Simulation summary

SnSr3BaSeS4 (space group P1) | r2SCAN+rVV10 | computed smallest direct gap: 2.24 eV
Tl2PdSe2 (space group Pm-3m) | hybrid DFT (HSE06) | average volume per atom: 28.2 Å^3/atom